Computed values

the study of a defect (r²SCAN, against HSE06's band edges) run on Mg₃BN₃ [P4/mmm, no. 123], silver in an interstitial position finished: defect formation energy for a midgap Fermi level, minimized over the allowed atomic chemical potentials = 5.11 eV, energy to form the interstitial from its elemental reservoir at a mid-gap Fermi level = 5.11 eV
the study of a defect (r²SCAN+rVV10, against HSE06's band edges) run on As₄S₄ [C2/c, no. 15], zinc in an interstitial position finished: defect formation energy for a midgap Fermi level, minimized over the allowed atomic chemical potentials = 2.66 eV, energy to form the interstitial from its elemental reservoir at a mid-gap Fermi level = 1.03 eV
the study of a defect (r²SCAN+rVV10, against HSE06's band edges) run on Ag2In2Se3S [C2], interstitial Zn finished: defect formation energy for a midgap Fermi level, minimized over the allowed atomic chemical potentials = 1.42 eV, energy to form the interstitial from its elemental reservoir at a mid-gap Fermi level = -0.03 eV
the study of a defect (r²SCAN+rVV10, against HSE06's band edges) run on BiSb₃Te₆ [R-3m, no. 166], copper in an interstitial position finished: defect formation energy for a midgap Fermi level, minimized over the allowed atomic chemical potentials = 0.64 eV, energy to form the interstitial from its elemental reservoir at a mid-gap Fermi level = 0.64 eV
the study of a defect (r²SCAN+rVV10, against HSE06's band edges) run on Ag₂CdSnSeS₃ [Cm, no. 8], cadmium-site iron finished: defect formation energy for a midgap Fermi level, minimized over the allowed atomic chemical potentials = 0.40 eV
the study of a defect (r²SCAN, against HSE06's band edges) run on K2SrTh2Mo6O24 [P-1], As on Mo's site finished: defect formation energy for a midgap Fermi level, minimized over the allowed atomic chemical potentials = 1.67 eV
the study of a defect (r²SCAN, against HSE06's band edges, with one trapped carrier's self-interaction removed) run on thortveitite-type Sc₂Ge₂O₇, scandium-site lithium finished: defect formation energy for a midgap Fermi level, minimized over the allowed atomic chemical potentials = 0.72 eV
the study of a defect (r²SCAN, against HSE06's band edges) run on B-type Lu₂O₃, gallium in an interstitial position finished: defect formation energy for a midgap Fermi level, minimized over the allowed atomic chemical potentials = 3.22 eV, energy to form the interstitial from its elemental reservoir at a mid-gap Fermi level = 3.22 eV
the study of a defect (r²SCAN+rVV10, against HSE06's band edges) run on CdI2-type SiS₂ [P-3m1, no. 164], copper in an interstitial position finished: defect formation energy for a midgap Fermi level, minimized over the allowed atomic chemical potentials = 0.14 eV, energy to form the interstitial from its elemental reservoir at a mid-gap Fermi level = -0.05 eV
the study of a defect (r²SCAN+rVV10, against HSE06's band edges) run on Sb₂AsS₂ [C2/m, no. 12], nitrogen in an interstitial position finished: defect formation energy for a midgap Fermi level, minimized over the allowed atomic chemical potentials = 2.67 eV, energy to form the interstitial from its elemental reservoir at a mid-gap Fermi level = 1.64 eV
the study of a defect (r²SCAN, against HSE06's band edges) run on SnTaO₃ [C2, no. 5], cobalt in an interstitial position finished: defect formation energy for a midgap Fermi level, minimized over the allowed atomic chemical potentials = -0.44 eV, energy to form the interstitial from its elemental reservoir at a mid-gap Fermi level = -0.44 eV
the study of a defect (r²SCAN, against HSE06's band edges, with one trapped carrier's self-interaction removed) run on Zn8Se7S [F-43m], Cu on Zn's site finished: defect formation energy for a midgap Fermi level, minimized over the allowed atomic chemical potentials = 0.12 eV, mid-gap defect formation energy minimised over sites and allowed chemical potentials = 0.12 eV
the study of a defect (r²SCAN, against HSE06's band edges) run on alpha-Ga₄GeO₈ [C2/m, no. 12], germanium-site vanadium finished: defect formation energy for a midgap Fermi level, minimized over the allowed atomic chemical potentials = 0.06 eV
the study of a defect (r²SCAN, against HSE06's band edges) run on Bi3ScO6 [R-3], interstitial Zn finished: defect formation energy for a midgap Fermi level, minimized over the allowed atomic chemical potentials = 1.65 eV, energy to form the interstitial from its elemental reservoir at a mid-gap Fermi level = 0.51 eV
the study of a defect (r²SCAN, against HSE06's band edges) run on Cd₂OSe [I-42d, no. 122], hydrogen in an interstitial position finished: defect formation energy for a midgap Fermi level, minimized over the allowed atomic chemical potentials = -0.19 eV
the study of a defect (r²SCAN+rVV10, against HSE06's band edges) run on Sb16Se21S3 [P-1], interstitial O finished: defect formation energy for a midgap Fermi level, minimized over the allowed atomic chemical potentials = 0.78 eV, energy to form the interstitial from its elemental reservoir at a mid-gap Fermi level = -1.22 eV